At the SCAN+rVV10 level, the (010) surface of Ag2HgSiS3Se in Cm (3.9 Å film) shows an electron affinity of 5.03 eV.

At the HSE06 hybrid DFT level, the (001) surface of MnSe2O5 in No. 15 (7.6 Å thick film) shows an average nearest-neighbor distance of 1.733 Å, a geometric slab thickness excluding atomic radii of 6.758 Å and a separation of the closest pair of atoms of 1.644 Å.

According to vdW-DF3-opt1, L10 NbIr has a density of electronic states g(E) within roughly 0.4 eV on either side of the Fermi level of 0.852 states/eV per atom.

At the HSE06 hybrid DFT level, TiNbO4 in I41md shows a calculated bandgap of 0.00 eV.

According to HSE03, the (11-20) surface of KScSeTe in No. 160 (8.2 Å thick film) has a calculated bandgap of 2.19 eV.

At the r²SCAN+D3(BJ) level, a C atom occupying an O lattice site (CO) in Cu6InO8 in No. 225 (C doping level: 12.5%) shows a density of electronic states g(E) within roughly 0.4 eV on either side of the Fermi level of 0.384 states/eV per atom.

At the rVV10+SOC level, the (001) surface of alpha-UB2C (8.1 Å thick film) shows a density of electronic states g(E) within roughly 0.2 eV on either side of the Fermi level of 1.490 states/eV per atom.

According to r2SCAN meta-GGA, the (110) surface of CaMgYZn in No. 99 (10.1 Å thick film) has an average nearest-neighbor distance of 3.054 Å, a geometric slab thickness excluding atomic radii of 8.079 Å and a separation of the closest pair of atoms of 2.911 Å.

According to PBEsol+DMFT, the (110) surface of TaNbCrFe in No. 99 (6.5 Å thick film) has a maximum long-time d-shell magnetic moment in the paramagnetic phase of 1.655 Bohr magnetons and a max. instantaneous d moment of 2.552 Bohr magnetons.

According to MS-B86bl, Y3Pd3Si2Ge in No. 189 has a density of electronic states g(E) within roughly 0.4 eV on either side of the Fermi level of 0.496 states/eV per atom.

At the r²SCAN+D3(BJ) level, a sheet of TaOI2 in C2/m (2 layers) (remark: doubtful) shows an orientationally averaged effective hole mass (harmonic average) of 1.067 m₀.

At the GW (G0W0@HSE06) level, tetragonal perovskite lead titanium oxide shows an E_onset (α = 10 μm⁻¹) of 4.896 eV, a spectral reflectance at 589 nm of 16.68 %, a refractive index at 589 nm of 2.381, an imaginary refractive index (589 nm) of 0.000, a refractive index at 193 nm of 3.057 and an imaginary refractive index (193 nm) of 1.421. Experimentally, PbTiO3 (P4mm) has a refractive index of 2.6977 (at 589 nm).

At the rMS-RPBEl level, neutral Sb on the Ni site (SbNi) (site 1 of 2) in Ni6InSb in No. 187 (24-atom simulation cell, with respect to the elemental phases) (remark: doubtful: it includes the strain energy of another functional's geometry) shows a formation energy E_f of 1.56 eV.

At the r2SCAN meta-GGA level, the (010) surface of Sc3Ga2N5 in No. 71 (6.7 Å thick film) shows a valence band maximum below the vacuum level of 4.22 eV.

According to evGW@r²SCAN, a Te atom occupying a Se lattice site (TeSe) (site 2 of 5) in Hg2Zn3Se5 in No. 8 (1 out of 15) has a calculated largest energy gap near the Fermi level of 0.899 eV and a calculated energy of the lowest unoccupied state relative to the highest occupied state of 0.899 eV.

At the GGA-PBEsol level, the (100) surface of Ca2Ag3In2 in No. 12 (15.3 Å thick film) shows a density of electronic states g(E) within roughly 0.2 eV on either side of the Fermi level of 0.576 states/eV per atom.

At the GGA-PBEsol level, the (11-20) surface of Ba2SrZn2Ga2 in No. 166 (11.2 Å thick film) shows a density of electronic states g(E) within roughly 0.2 eV on either side of the Fermi level of 0.844 states/eV per atom.

At the r2SCAN meta-GGA level, the (11-20) surface of AuAg3In in R3m (10.4 Å film) shows a density of electronic states g(E) within roughly 0.2 eV on either side of the Fermi level of 0.361 states/eV per atom.

According to r2SCAN meta-GGA, InAl3P2Sb2 in No. 156 has a ΔEf of -0.35 eV atom⁻¹.

At the PET-OMat-S (machine-learned potential) level, the (110) surface of V4MnAl in No. 123 (8.4 Å thick film) shows a surface energy of 2.39 J m-2.

According to WC, the (11-20) surface of YZrHCl in No. 160 (7.0 Å thick film) has an electron affinity of 2.82 eV.

According to r2SCAN meta-GGA, Sr2MgH6 in No. 164 has a spectral reflectance at 589 nm of 13.36 %, a refractive index at 589 nm of 2.152, an imaginary refractive index (589 nm) of 0.000, a refractive index at 193 nm of 1.945 and an imaginary refractive index (193 nm) of 1.639.

According to SOGGA, the (100) surface of LaCo2P2 in P4/nmm (8.0 Å film) (remark: doubtful) has a magnetic moment of 0.00 μB per atom.

According to MACE-MPA-0 (machine-learned potential), MnFe3Co3 in No. 160 has a Hill-averaged shear modulus GH of 54.03 GPa, a modulus of elasticity (Hill average) of 141.9 GPa, an elastic tensor component C11 of 253.1 GPa, an elastic tensor component C12 of 81.56 GPa, an elastic tensor component C13 of 43.72 GPa and an elastic tensor component C33 of 295.6 GPa.